DFT results

Within r²SCAN+U, orthorhombic Tc2MnSrO6 in Imm2 is found to have an enthalpy of formation of -2.14 eV atom⁻¹.